DFT-r2SCAN run on NbTaN [P4/nmm], (100)-oriented surface, 7.9 Å thin film finished: specific surface energy = 2.59 J m-2
DFT-PBE run on MoTaZr [Cmmm], (010)-oriented surface, 13.9 Å thin film finished: specific surface energy = 1.77 J m-2
PW91 run on In [Fm-3m], (001)-oriented surface, 12.0 Å thin film (remark: doubtful: it includes the strain energy of another functional's geometry) finished: specific surface energy = 0.28 J m-2 [measured: In (phase not stated): mean surface energy = 0.674 J/m² (high temperature, printed temperature unit doubtful)]
WC run on Nb2TaC3 [Immm], (001)-oriented surface, 19.0 Å thin film (remark: doubtful: it includes the strain energy of another functional's geometry) finished: specific surface energy = 3.27 J m-2
SevenNet-l3i5 (machine-learned potential) run on δ-WC, (11-20)-oriented surface, 7.3 Å thin film finished: specific surface energy = 4.99 J m-2 [measured: WC (P-6m2): mean surface energy = 2.8 J/m²]
DFT (LDA) run on LiNbO2 [P63/mmc], (11-20) surface, 7.2 Å film finished: specific surface energy = 2.70 J m-2
SCAN run on Al2NP [P3m1], (11-20)-oriented surface, 8.7 Å thin film (remark: doubtful: it includes the strain energy of another functional's geometry) finished: specific surface energy = 0.42 J m-2
rSCAN run on Bi2Ca [Cmcm], (001)-oriented surface, 4.5 Å thin film (remark: doubtful: it includes the strain energy of another functional's geometry) finished: specific surface energy = 0.44 J m-2
MEAM (force field) run on Fe3Mn [C2/m], (010)-oriented surface, 6.0 Å thin film finished: specific surface energy = 2.12 J m-2
PW91 run on In2GaSb3 [Imm2], (010) surface, 6.9 Å film finished: specific surface energy = 0.44 J m-2
DFT-PBEsol run on OsO2 [P42/mnm], (100) surface, 4.5 Å film finished: specific surface energy = 2.06 J m-2
PBE+D3 run on In2GaNSb2 [I-4m2], (100) surface, 6.1 Å film (remark: doubtful: it includes the strain energy of another functional's geometry) finished: specific surface energy = 0.59 J m-2
PET-OMAD-S (machine-learned potential) run on D022 Al3Zr [I4/mmm], (100)-oriented surface, 5.9 Å thin film finished: specific surface energy = 1.79 J m-2
DFT-PBE run on TiSiC2 [R3m], (11-20) surface, 9.5 Å film (remark: doubtful: it includes the strain energy of another functional's geometry) finished: specific surface energy = 1.86 J m-2
DFT-PBE run on rock-salt SrS [Fm-3m], (110)-oriented surface, 8.6 Å thin film finished: specific surface energy = 0.79 J m-2
DFT-PBE run on NbTiC2 [R-3m], (11-20)-oriented surface, 7.7 Å thin film (remark: doubtful: it includes the strain energy of another functional's geometry) finished: specific surface energy = 3.39 J m-2
DFT-r2SCAN run on Ge2SiC [P3m1], (11-20) surface, 7.0 Å film (remark: doubtful: it includes the strain energy of another functional's geometry) finished: specific surface energy = 0.50 J m-2
DFT-r2SCAN run on TaWN2 [P-6m2], (11-20) surface, 8.7 Å film finished: specific surface energy = 2.24 J m-2
DFT-PBEsol run on TiSi [Cmmm], (010)-oriented surface, 6.2 Å thin film finished: specific surface energy = 1.34 J m-2
DFT (LDA) run on wurtzite ZnS, (11-20)-oriented surface, 5.8 Å thin film (remark: doubtful: it includes the strain energy of another functional's geometry) finished: specific surface energy = 0.61 J m-2
DFT-PBE run on HfPtSi [Pnma], (010) surface, 3.9 Å film finished: specific surface energy = 1.99 J m-2
DFT-r2SCAN run on Au2O3 [Fdd2], (010)-oriented surface, 12.8 Å thin film finished: specific surface energy = 1.42 J m-2
r2SCAN+D4 run on B1 CeS, (110)-oriented surface, 7.9 Å thin film (remark: doubtful: it includes the strain energy of another functional's geometry) finished: specific surface energy = 1.47 J m-2
DFT-PBEsol run on Ga5P4As [R3m], (11-20) surface, 5.8 Å film finished: specific surface energy = 0.88 J m-2
revPBE run on beta-MoSi2 [P6222], (0001) surface, 6.6 Å film (remark: doubtful: it includes the strain energy of another functional's geometry) finished: specific surface energy = 1.92 J m-2
PET-OMat-S (machine-learned potential) run on MoLiC2 [R-3m], (11-20)-oriented surface, 9.2 Å thin film finished: specific surface energy = 1.02 J m-2
DFT (LDA) run on AlGa2As3 [Imm2], (010)-oriented surface, 6.1 Å thin film (remark: doubtful: it includes the strain energy of another functional's geometry) finished: specific surface energy = 0.82 J m-2
DFT-PBE run on Ge2ScSbTe5 [Cm], (010)-oriented surface, 8.9 Å thin film (remark: doubtful: it includes the strain energy of another functional's geometry) finished: specific surface energy = 0.18 J m-2
MACE-MPA-0 (machine-learned potential) run on Bi2O2Se [I4/mmm], (101) surface, 7.5 Å film finished: specific surface energy = 0.35 J m-2
MACE-MPA-0 (machine-learned potential) run on AlTi3 [P63/mmc], (0001)-oriented surface, 6.9 Å thin film finished: specific surface energy = 1.72 J m-2
rSCAN run on MgHf2O5 [Cmcm], (001) surface, 5.2 Å film (remark: doubtful: it includes the strain energy of another functional's geometry) finished: specific surface energy = 2.00 J m-2
DFT-PBEsol run on GeSb2Te4 [R-3m], (10-11)-oriented surface, 7.6 Å thin film finished: specific surface energy = 0.34 J m-2